Calculated properties

r2SCAN+rVV10 run on CuMg2Se6 (Pnnm), wavelength: 555, thickness: 200 finished: smallest eigenvalue of the plasma frequency tensor = 1.90 eV, ratio of the second-largest to the largest principal plasma energy = 0.91, reflectivity at 555 nm = 24 %, −ε1/ε2 at 555 nm = 0.00, CIELAB lightness = 56, CIELAB a* = 3
r2SCAN meta-GGA run on Zn2YPr2Ca (P4mm) (remark: 4f moments left out) finished: net magnetic moment μ = 0.00 μ_B/atom
r2SCAN meta-GGA run on TiBe2La2O7 (P-42_1m), temperature: 300 finished: c-axis κ_lat at 300 K from first-principles Boltzmann transport (r²SCAN) = 4.90 W/m·K
r2SCAN, with independent particles run on Sn4Pt4Hf3Lu (P-43m) finished: thin-film extinction coefficient (k) at λ = 193 nm = 2.50, refractive index n of the film at 193 nm = 1.97, thickness needed to block 193 nm light to OD 3 = 42 nm
Boltzmann equation in r2SCAN+U, with Ba's mass set to 87.6 run on Ni5Ba6O15 (R32), temperature: 300, mass of: Ba, mass: 87.6 finished: average frequency-normalised phonon broadening at 300 K from Boltzmann transport in r2SCAN+U with a modified mass for one element = 6.17 %, relative coherence contribution to the lattice thermal conductivity at 300 K (BTE, r2SCAN+U, mass of one element modified) = 23.07 %, proportion of heat-carrying phonon scattering caused by 4-phonon interactions at 300 K (Peierls-Boltzmann equation, r2SCAN with a Hubbard U correction, one element assigned a different mass) = 9.0 %, phonon MFP at 50% κL accumulation at 300 K from the r2SCAN+U BTE with the atomic mass of one element modified = 28.1 nm
r2SCAN meta-GGA run on ZrGd2O5 (Cmcm) (remark: without scattering by spins) finished: r2SCAN phonon thermal conductivity in the a direction at 300 K from Boltzmann transport theory = 9.78 W/m·K, κ_lat,b (300 K, BTE, r2SCAN) = 6.52 W/m·K, c-axis κ_lat at 300 K from first-principles Boltzmann transport (r²SCAN) = 10.86 W/m·K, average LTC at 300 K excluding isotope scattering, from r2SCAN Boltzmann transport calculations = 9.10 W/m·K, largest principal value of the r2SCAN BTE lattice thermal conductivity tensor at 300 K = 10.86 W/m·K
r2SCAN meta-GGA run on Mn2NdGe2 (I4/mmm) (remark: 4f moments left out) finished: net magnetic moment μ = 0.00 μ_B/atom [experiment: saturation moment per atom = 1.2 μB (ThCr2Si2 type, powder, 4.2 K, at 20 kOe, Faraday method)]
HSE06 hybrid DFT run on HfRaO3 (Pm-3m) finished: formation energy per atom = -3.36 eV/atom
r2SCAN meta-GGA run on Sn4Hg (P6/mmm) finished: net magnetic moment μ = 0.00 μ_B/atom
r2SCAN meta-GGA run on Ni2CuAl (I4/mmm) finished: calculated density = 7.69 g/cm^3, formation energy with respect to competing phases = 7 meV per atom, cohesive energy Ec = 4.57 eV/atom, total density of states (TDOS) at EF = 0.30 per eV per atom
r2SCAN meta-GGA run on RhRu2TcB4 (P-6m2), spin-orbit: if heavy finished: logarithmic average phonon frequency ω_log in r2SCAN, including any spin-orbit correction = 35.9 meV, λep⟨(ħω)²⟩ in r²SCAN, including any correction for spin–orbit coupling = 643 meV²
rev-vdW-DF2 run on HfMoTe2S2 (P-3m1) finished: formation energy per atom = -0.94 eV/atom